## Mn2Mo3TiB4 [No. 38]
r2SCAN meta-GGA results
remark: metallic, and in good metals electrons carry most of the heat
bulk-to-shear modulus ratio: 1.35
longitudinal acoustic velocity: 8.07 km/s
shear wave velocity: 4.93 km/s
average elastic wave velocity v_m: 5.44 km/s
Θ_D: 736 K
κ_L,min: 2.1 W m-1 K-1

## ZnMnSrP [No. 129]
r2SCAN+rVV10 results
remark: metallic, and in good metals electrons carry most of the heat
bulk-to-shear modulus ratio: 2.67
longitudinal acoustic velocity: 3.95 km/s
shear wave velocity: 1.97 km/s
average elastic wave velocity v_m: 2.21 km/s
Θ_D: 236 K
κ_L,min: 0.56 W m-1 K-1

## TiIr2Si [No. 63]
r2SCAN meta-GGA results
remark: metallic, and in good metals electrons carry most of the heat
bulk-to-shear modulus ratio: 2.50
longitudinal acoustic velocity: 5.32 km/s
shear wave velocity: 2.71 km/s
average elastic wave velocity v_m: 3.04 km/s
Θ_D: 374 K
κ_L,min: 1.0 W m-1 K-1

## Ba2ZrMoO6 [I4/mmm]
r2SCAN+U results
bulk-to-shear modulus ratio: 1.90
longitudinal acoustic velocity: 6.64 km/s
shear wave velocity: 3.69 km/s
average elastic wave velocity v_m: 4.11 km/s
Θ_D: 505 K
κ_L,min: 1.3 W m-1 K-1

## IrMn4W [No. 216]
r2SCAN meta-GGA results
remark: metallic, and in good metals electrons carry most of the heat
bulk-to-shear modulus ratio: 1.65
longitudinal acoustic velocity: 5.17 km/s
shear wave velocity: 2.99 km/s
average elastic wave velocity v_m: 3.32 km/s
Θ_D: 424 K
κ_L,min: 1.1 W m-1 K-1

## Ag2P7 [No. 12]
r2SCAN meta-GGA results
bulk-to-shear modulus ratio: 1.67
longitudinal acoustic velocity: 5.25 km/s
shear wave velocity: 3.03 km/s
average elastic wave velocity v_m: 3.36 km/s
Θ_D: 366 K
κ_L,min: 0.84 W m-1 K-1

## BiSn8Ba2 [No. 2]
r2SCAN meta-GGA results
remark: metallic, and in good metals electrons carry most of the heat
bulk-to-shear modulus ratio: 2.13
longitudinal acoustic velocity: 3.04 km/s
shear wave velocity: 1.63 km/s
average elastic wave velocity v_m: 1.82 km/s
Θ_D: 172 K
κ_L,min: 0.35 W m-1 K-1

## Sn2IrCoTa2 [No. 6]
r2SCAN meta-GGA results
bulk-to-shear modulus ratio: 2.16
longitudinal acoustic velocity: 4.88 km/s
shear wave velocity: 2.61 km/s
average elastic wave velocity v_m: 2.92 km/s
Θ_D: 328 K
κ_L,min: 0.80 W m-1 K-1

## Zn3K2O4 [No. 15]
r2SCAN meta-GGA results
bulk-to-shear modulus ratio: 2.02
longitudinal acoustic velocity: 4.83 km/s
shear wave velocity: 2.64 km/s
average elastic wave velocity v_m: 2.94 km/s
Θ_D: 359 K
κ_L,min: 0.95 W m-1 K-1

## Pd4CaSrGe2 [No. 187]
r2SCAN meta-GGA results
remark: metallic, and in good metals electrons carry most of the heat
bulk-to-shear modulus ratio: 2.39
longitudinal acoustic velocity: 3.88 km/s
shear wave velocity: 2.01 km/s
average elastic wave velocity v_m: 2.25 km/s
Θ_D: 244 K
κ_L,min: 0.58 W m-1 K-1

## BaPtBiSb [Cmcm]
r2SCAN+rVV10 results
remark: metallic, and in good metals electrons carry most of the heat
bulk-to-shear modulus ratio: 2.60
longitudinal acoustic velocity: 3.16 km/s
shear wave velocity: 1.60 km/s
average elastic wave velocity v_m: 1.79 km/s
Θ_D: 173 K
κ_L,min: 0.37 W m-1 K-1

## Sc2CaSiN4 [No. 63]
r2SCAN meta-GGA results
bulk-to-shear modulus ratio: 1.49
longitudinal acoustic velocity: 9.37 km/s
shear wave velocity: 5.58 km/s
average elastic wave velocity v_m: 6.18 km/s
Θ_D: 808 K
κ_L,min: 2.2 W m-1 K-1

## NpCs2F6 [No. 164]
r2SCAN meta-GGA results
bulk-to-shear modulus ratio: 2.06
longitudinal acoustic velocity: 2.65 km/s
shear wave velocity: 1.44 km/s
average elastic wave velocity v_m: 1.60 km/s
Θ_D: 174 K
κ_L,min: 0.41 W m-1 K-1

## La3Ga2Si4 [C2/m]
r2SCAN meta-GGA results
remark: metallic, and in good metals electrons carry most of the heat
bulk-to-shear modulus ratio: 1.71
longitudinal acoustic velocity: 4.99 km/s
shear wave velocity: 2.86 km/s
average elastic wave velocity v_m: 3.18 km/s
Θ_D: 336 K
κ_L,min: 0.75 W m-1 K-1

## GaIn5La2 [No. 38]
r2SCAN meta-GGA results
remark: metallic, and in good metals electrons carry most of the heat
bulk-to-shear modulus ratio: 1.94
longitudinal acoustic velocity: 3.64 km/s
shear wave velocity: 2.02 km/s
average elastic wave velocity v_m: 2.25 km/s
Θ_D: 225 K
κ_L,min: 0.48 W m-1 K-1

## In2Cu2PtNiZr2 [No. 115]
r2SCAN meta-GGA results
remark: metallic, and in good metals electrons carry most of the heat
bulk-to-shear modulus ratio: 2.97
longitudinal acoustic velocity: 4.64 km/s
shear wave velocity: 2.23 km/s
average elastic wave velocity v_m: 2.51 km/s
Θ_D: 294 K
κ_L,min: 0.78 W m-1 K-1

## Sc2YSe4 [No. 10]
r2SCAN meta-GGA results
remark: metallic, and in good metals electrons carry most of the heat
bulk-to-shear modulus ratio: 1.51
longitudinal acoustic velocity: 4.96 km/s
shear wave velocity: 2.94 km/s
average elastic wave velocity v_m: 3.25 km/s
Θ_D: 334 K
κ_L,min: 0.72 W m-1 K-1

## MoW3Se6S2 [No. 156]
r2SCAN+rVV10 results
bulk-to-shear modulus ratio: 1.39
longitudinal acoustic velocity: 3.58 km/s
shear wave velocity: 2.17 km/s
average elastic wave velocity v_m: 2.40 km/s
Θ_D: 263 K
κ_L,min: 0.60 W m-1 K-1

## Pd3Sc2Si [No. 194]
r2SCAN meta-GGA results
remark: metallic, and in good metals electrons carry most of the heat
bulk-to-shear modulus ratio: 2.38
longitudinal acoustic velocity: 5.60 km/s
shear wave velocity: 2.91 km/s
average elastic wave velocity v_m: 3.25 km/s
Θ_D: 381 K
κ_L,min: 0.98 W m-1 K-1

## Ti4AlC2Bi [No. 187]
r2SCAN meta-GGA results
remark: metallic, and in good metals electrons carry most of the heat
bulk-to-shear modulus ratio: 1.51
longitudinal acoustic velocity: 6.34 km/s
shear wave velocity: 3.76 km/s
average elastic wave velocity v_m: 4.17 km/s
Θ_D: 504 K
κ_L,min: 1.3 W m-1 K-1

## La4O4Se3 [No. 38]
r2SCAN meta-GGA results
bulk-to-shear modulus ratio: 2.58
longitudinal acoustic velocity: 4.49 km/s
shear wave velocity: 2.27 km/s
average elastic wave velocity v_m: 2.55 km/s
Θ_D: 274 K
κ_L,min: 0.66 W m-1 K-1

## Ir3Hf2Y [No. 123]
r2SCAN meta-GGA results
remark: metallic, and in good metals electrons carry most of the heat
bulk-to-shear modulus ratio: 5.10
longitudinal acoustic velocity: 3.80 km/s
shear wave velocity: 1.50 km/s
average elastic wave velocity v_m: 1.70 km/s
Θ_D: 191 K
κ_L,min: 0.54 W m-1 K-1

## Pd2NiB [No. 51]
r2SCAN meta-GGA results
remark: metallic, and in good metals electrons carry most of the heat
bulk-to-shear modulus ratio: 3.69
longitudinal acoustic velocity: 5.22 km/s
shear wave velocity: 2.33 km/s
average elastic wave velocity v_m: 2.63 km/s
Θ_D: 346 K
κ_L,min: 1.1 W m-1 K-1

## Au3Sr2Ge [No. 25]
r2SCAN meta-GGA results
remark: metallic, and in good metals electrons carry most of the heat
bulk-to-shear modulus ratio: 2.39
longitudinal acoustic velocity: 3.14 km/s
shear wave velocity: 1.63 km/s
average elastic wave velocity v_m: 1.82 km/s
Θ_D: 185 K
κ_L,min: 0.42 W m-1 K-1